{"formula": "interstitial H near the monoclinic HfO2(001)/amorphous SiO2 interface", "case": "within amorphous SiO2, 1.6 Å off interface 1, attached to 1 O in charge state q = +1, to 1 Si in charge state q = -1", "xc": "TASK", "remark": "one site in one model; a metastable level in HSE06; includes a wider rearrangement of the stack; the H stays a proton, with its electrons on the stack's own atoms; the same calculation in HSE06 missed its lab check", "transition level above valence band of monoclinic HfO2 (+1/0) [eV]": 5.46, "transition level above valence band of monoclinic HfO2 (0/-1) [eV]": 2.54}
{"formula": "pristine MgO(100)", "case": "surface O atom (bonded to 4 Mg, and to Si of the adsorbate; 0.5 Å above the adsorbate-free surface's top heavy atom) beside reacted SiMe3Cl (split into C3H9Si (on O) and Cl (on Mg)), adsorption density 0.71 nm⁻²", "xc": "r²SCAN on r²SCAN+rVV10 geometries", "remark": "other products may be lower", "Bader charge of O (ground state) [e]": -1.70, "Bader charge of O (with the core hole, counting its charge) [e]": -0.99}
{"formula": "acetylacetone (enol) adsorbed on amorphous Si3N4 with 4.3 NH2 and 4.3 NH per nm²", "case": "coverage 0.86 per nm², intact", "xc": "RPA@PBEsol//r²SCAN+rVV10", "remark": "not checked against measurements; one small patch, and a learned potential made the glass; the surface is metastable, as it has a lower form", "adsorption energy (negative if bound) [eV]": -0.52}
{"formula": "OH-terminated amorphous SiO2 (4.1 OH nm⁻²)", "case": "C atom (in C7H8OSi; bonded to H and 2 C; one of 5 alike) of the adsorbed product of the step O-H* + O-SiPh(OMe)2* → (O)2SiPh(OMe)* + MeOH (earlier: SiPh(OMe)3 binds at O-H and loses OMe as MeOH), adsorption density 0.69 nm⁻²", "xc": "r²SCAN ΔSCF on r²SCAN+rVV10 geometries", "remark": "not checked against measurements; one small patch, and a learned potential made the glass; the surface is metastable, as it has a lower form; the product may have lower forms", "core-level C 1s binding-energy shift (relative to C bonded to H and 2 C in gaseous SiPh(OMe)3, 1.39 and 1.40 Å from its heavy neighbours) [eV]": 0.25, "initial-state part of the C 1s shift (relative to C bonded to H and 2 C in gaseous SiPh(OMe)3, 1.39 and 1.40 Å from its heavy neighbours) [eV]": 0.75, "final-state (screening) part of the C 1s shift (relative to C bonded to H and 2 C in gaseous SiPh(OMe)3, 1.39 and 1.40 Å from its heavy neighbours) [eV]": -0.50}
{"formula": "Si-Ge bond breaking by HF2⁻(aq) in SiGe modeled as a SiF3-GeH3 cluster", "case": "with 3 extra explicit water molecules and 1 M etchant, via an associative route", "xc": "ωB97M-V/SMD//B3LYP-D4", "remark": "this method missed its lab check; a structure keeps a stray imaginary mode", "Gibbs energy of the product complex relative to the separated reactants (25 °C) [kJ/mol]": -145.5}
{"formula": "diamond cubic Si", "sg": "Fd-3m", "case": "Nb on Si's site, in its lowest form at each charge", "xc": "DFT (r2SCAN)", "relaxation volume (charge -1, Fermi level at the valence band top) [Å³]": 9.4, "relaxation volume (charge -1, Fermi level at the conduction band bottom) [Å³]": 12.2, "slope of the formation energy with tensile biaxial strain in the (001) plane (charge -1, Fermi level at the valence band top) [meV/%]": -72, "slope of the formation energy with tensile strain under uniaxial stress along [110] (charge -1, Fermi level at the valence band top) [meV/%]": -34}
{"formula": "4H-SiC", "case": "Be atom occupying a Si lattice site (Be_Si), 4H structure, h site of the Si sublattice, defect charge -2, 1 × 10^20 defects per cm³, scattering by free carriers omitted, mean over directions", "xc": "PBEsol (partly with r²SCAN force constants) + T-matrix and Boltzmann transport", "remark": "the same calculation in r2SCAN missed its lab check on dopants that give free carriers; the defect's scattering is probably a little low; the change in the bonds probably reaches beyond the atoms calculated", "lattice thermal conductivity at 300 K (free paths limited by boundaries to 20 nm) [W/(m K)]": 27.6, "lattice thermal conductivity at 300 K (free paths limited by boundaries to 100 nm) [W/(m K)]": 71.3, "lattice thermal conductivity at 300 K (free paths limited by boundaries to 1000 nm) [W/(m K)]": 170}
{"formula": "amorphous Ta2O5 surface with an OH density of 4.7 nm⁻²", "case": "reaction [C6H5N]H* + Ru(EtCp)2 → [C6H5N]Ru(EtCp)* + EtCpH (Ru(EtCp)2 = bis(ethylcyclopentadienyl)ruthenium) at a full inhibitor layer of aniline (bound by aniline + OH* → C6H6N* + H2O; 3.9 per nm²), 1.27 nm² supercell", "xc": "ωB97M-V//r²SCAN+rVV10", "remark": "not checked against measurements; one patch of a glass that a learned potential made; the separated products may be too high; the slab has a lower form", "reaction energy (from the separated reactants to the separated products) [eV]": 2.33}